Calculated properties

Crystal, System, Method, Remark, Result
krypton–bismuth neutral-atom pair in isolation, "lowest state found, E_int/V_nn, with V_nn the nuclear repulsion energy", scalar-relativistic r2SCAN, not checked against measurements, Coulomb screening factor for atoms 0.8 Å apart 0.0131; Coulomb screening factor for atoms 0.9 Å apart 0.00916; Coulomb screening factor for atoms 1 Å apart 0.00653
C–N bond scission in CN* to give C* and N* on Mo(110) at a precoverage of 10.7 O/nm², periodic surface cell of 1.12 square nanometres, harmonic transition-state theory on r2SCAN+rVV10//rev-vdW-DF2, "the same calculation in rev-vdW-DF2 missed its lab check on clean surfaces' barriers; the layer rearranges into a higher form than its reference, and a lower one may exist; the layer has a lower arrangement that the search missed; the barrier may be far too high, as the path may not begin at the reactant's lowest pose; the surface itself rearranges", "log10 of the reverse rate constant in s⁻¹ at 300 °C, per site at unit coverages -9.7"
"SiH3/ZrSi2(021) adlayer (Si-terminated substrate, axes c < a < b)", periodic surface cell of 0.92 square nanometres, optB88-vdW//rev-vdW-DF2, not checked against measurements; at best metastable in rev-vdW-DF2, "average formation energy per adsorbate at a coverage of 8.7 nm⁻², relative to gas-phase SiH4 and H2 -0.22 eV; average formation energy per adsorbate at a coverage of 9.8 nm⁻², relative to gas-phase SiH4 and H2 -0.02 eV"
"surface reaction CH3F_ads → CH3_ads + F_ads on NiSi(111), Ni/Si termination", -, harmonic transition-state theory on rev-vdW-DF2, this method missed its lab check on barriers; a structure isn't fully relaxed, "log10 of the forward rate constant in s⁻¹ at 200 °C 8.3; log10 of the forward rate constant in s⁻¹ at 300 °C 9.0; log10 of the forward rate constant in s⁻¹ at 400 °C 9.4; log10 of the reverse rate constant in s⁻¹ at 300 °C, per site at unit coverages -16.9; log10 γ at 300 °C, γ = reaction probability per gas-surface collision -3.2"
a-InGaZnO4 model prepared by cooling at 3 K/ps, "O atom (bonded to 2 Ga and 2 Zn at 1.87 to 2.07 Å), pristine structure from quench run 4", LAK on r2SCAN geometries, such values missed their lab check; a learned potential made the glass, C_Q (e²qQ/h) of ¹⁷O 2.86 MHz
oxygen vacancy in a TiN(001)/a-HfO2/TiN(001) electrode stack, "interface #2, 4.3 Å from the electrode's outermost atomic layer, in amorphous HfO2, CN = 3 (Hf), 8.6×10¹³/cm²", DFT-r2SCAN, one site in one model; not checked against measurements, "formation energy at the metal gate Fermi level, chemical potential from O2 molecules 6.65 eV; O scavenging energy, site to electrode interstitial (negative if favorable) 8.24 eV; energy to transfer this site's O onto an already vacant N site of the electrode (negative if energetically favourable) 2.02 eV; energy to move O from this site to the nearer interface (negative if favorable) 1.87 eV"
Al(CH3)ClI adsorbed on the Al-terminated θ-CuAl2(001) surface, -, optB88-vdW//rev-vdW-DF2, the same calculation in rev-vdW-DF2 missed its lab check on binding energies, Gibbs adsorption energy within the harmonic approximation at 200 °C and 10 Pa -0.54 eV; Gibbs adsorption energy within the harmonic approximation at 300 °C and 10 Pa -0.26 eV; Gibbs adsorption energy within the harmonic approximation at 400 °C and 10 Pa 0.00 eV
gas-phase NbF5 + Al(CH3)2Cl ligand-exchange product complex before dissociation into NbClF4 and Al(CH3)2F, multiplicity = 1, ωB97X-D3(BJ), -, separation of the aluminum and fluorine atoms between which the reaction forms a bond 1.84 angstrom; Mayer bond order of the new Al–F bond made by the reaction 0.54